Calculated properties

r2SCAN+rVV10 predicts that LaSe(100)/KNdS$_2$(10$\bar{1}$4) has a minimum atom–atom distance between film and substrate of 2.90 Å and an interface dipole barrier of -0.250 eV. r2SCAN+rVV10 predicts that Bi(0001)/SrMoO$_4$(001) has a minimum atom–atom distance between film and substrate of 3.13 Å and an interface dipole barrier of -0.112 eV. r2SCAN+rVV10 gives K$_2$O(110)/AlGaAs$_2$(100) [zincblende (110)], lattice match 3 a work of separation of 1.38 J m⁻², a minimum atom–atom distance between film and substrate of 1.71 Å and an interface dipole barrier of -2.92 eV. r2SCAN+rVV10 gives HoRh(111)/Ge$_2$As$_2$Te$_5$(0001) a minimum atom–atom distance between film and substrate of 2.65 Å and an interface dipole barrier of -1.91 eV. r2SCAN+rVV10 with HSE06 band edges predicts that NbFeSb(110) covered by cubic C(110), lattice match 2 has a band offset VBM(C) − VBM(NbFeSb) of -0.209 eV and a band offset CBM(C) − CBM(NbFeSb) of 3.84 eV. HSE06 + spin-orbit coupling predicts that InP$_{0.8125}$As$_{0.1875}$/Al$_{0.1875}$In$_{0.8125}$As on InAs(001) has a band offset CBM(In$_{0.8125}$Al$_{0.1875}$As) − CBM(InAs$_{0.1875}$P$_{0.8125}$) of -0.133 eV, a band offset VBM(InAs$_{0.1875}$P$_{0.8125}$) − VBM(In$_{0.8125}$Al$_{0.1875}$As) of -0.139 eV, a calculated E$_g$(InP0.8125As0.1875) of 0.860 eV and a calculated E$_g$(Al0.1875In0.8125As) of 0.589 eV. HSE06 + spin-orbit coupling predicts that Cd$_{0.375}$Hg$_{0.625}$S/CdSe$_{0.125}$S$_{0.875}$ on InP(001) has a band offset CBM(CdS$_{0.875}$Se$_{0.125}$) − CBM(Hg$_{0.625}$Cd$_{0.375}$S) of 0.710 eV, a band offset VBM(Hg$_{0.625}$Cd$_{0.375}$S) − VBM(CdS$_{0.875}$Se$_{0.125}$) of 0.333 eV, a calculated E$_g$(Cd0.375Hg0.625S) of 0.926 eV and a calculated E$_g$(CdSe0.125S0.875) of 1.97 eV. r2SCAN+rVV10 with HSE06 band edges predicts that MnSe(100) covered by LiC(011) has a band offset VBM(LiC) − VBM(MnSe) of -2.99 eV and a band offset CBM(LiC) − CBM(MnSe) of -0.545 eV. r2SCAN+rVV10 predicts that Ni$_3$S$_2$(10$\bar{1}$1)/Mg$_3$P$_2$(100) (remark: this method failed a lab check: work of separation) has a work of separation of 1.14 J m⁻². r2SCAN+rVV10 with HSE06 band edges predicts that BiCuS$_2$(100) covered by YSF(0001) has a band offset VBM(YSF) − VBM(BiCuS$_2$) of -1.01 eV and a band offset CBM(YSF) − CBM(BiCuS$_2$) of 1.32 eV. r2SCAN+rVV10 with HSE06 band edges predicts that Al$_4$C$_3$(0001) with a Pt(111) overlayer (remark: this method failed a lab check: a barrier's change between two metals on one substrate) has a φ$_{Bn}$ of 1.15 eV and a φ$_{Bp}$ of 0.996 eV. r2SCAN+rVV10 with HSE06 band edges gives R-3m KYS2(10-14) on P-3m1 MgCl2(0001) a band offset VBM(KYS$_2$) − VBM(MgCl$_2$) of 3.77 eV and a band offset CBM(KYS$_2$) − CBM(MgCl$_2$) of 0.0250 eV. r2SCAN+rVV10 predicts that Ag(111)/bcc W(111), lattice match 3 has a work of separation of 2.78 J m⁻², a minimum atom–atom distance between film and substrate of 2.69 Å and a work function of Ag minus that of W of 0.139 eV. r2SCAN+rVV10 predicts that the Pd(111)/Al$_2$O$_3$(11$\bar{2}$0) (corundum type) interface has an interfacial separation of 1.83 Å. r2SCAN+rVV10 gives orthorhombic PtF4 (100) on rhombohedral LiCoO2 (0001) a work of separation of 2.05 J m⁻², a minimum atom–atom distance between film and substrate of 1.82 Å and an interface dipole barrier of 7.59 eV. r²SCAN gives Ti5Te8 [C2/m] a maximum local magnetic moment of 0.70 Bohr magnetons, a magnetization of 0.00 T, a Fermi-level spin polarization magnitude of 0.00 % and an energy change from FM to the most stable non-FM ordering of -6 meV per magnetic atom. r2SCAN+rVV10 predicts that bilayer CdI2 (group 166) (remark: this method failed a lab check: normal stiffness) has an interlayer normal stiffness of 32.9 GPa/nm. r2SCAN+rVV10 predicts that ZnSe(111)A/Pr$_2$O$_2$Se(0001) has a work of separation of 1.21 J m⁻², a minimum atom–atom distance between film and substrate of 2.03 Å and an interface dipole barrier of 1.02 eV. a dielectric-dependent hybrid + spin-orbit coupling predicts that YLu0.75Al0.25O3/SrTiO3 on YLu0.75Al0.25O3(001) (remark: this method failed a lab check: barrier for electrons) has a band offset CBM(SrTiO$_3$) − CBM(YAl$_{0.25}$Lu$_{0.75}$O$_3$) of -2.89 eV. r2SCAN+rVV10 gives LaOBr(001)/SnO$_2$(110) a work of separation of 0.345 J m⁻², a minimum atom–atom distance between film and substrate of 2.87 Å and an interface dipole barrier of -0.805 eV. r²SCAN gives amorphous SiO$_2$/HfO$_2$ with a mixed-oxide dipole layer (50% Dy, 50% Ge) (remark: a learned potential made the glass) a threshold voltage shift of -0.188 V, a change in thickness on adding the layer of 2.62 Å and a formation energy per cation from the crystalline oxide of 0.099 eV. HSE06 + spin-orbit coupling predicts that InSb/MgTe on InSb(110) (remark: this method failed a lab check: barrier for electrons) has a band offset CBM(MgTe) − CBM(InSb) of 1.31 eV. r2SCAN+rVV10 with HSE06 band edges predicts that K$_2$Se(110) covered by ZnSe(110), lattice match 2 has a band offset VBM(ZnSe) − VBM(K$_2$Se) of 0.730 eV and a band offset CBM(ZnSe) − CBM(K$_2$Se) of 0.111 eV. r2SCAN+rVV10 with HSE06 band edges predicts that ZrSe$_3$(001) covered by HfSiO$_4$(101) has a band offset VBM(HfSiO$_4$) − VBM(ZrSe$_3$) of -1.17 eV and a band offset CBM(HfSiO$_4$) − CBM(ZrSe$_3$) of 5.18 eV.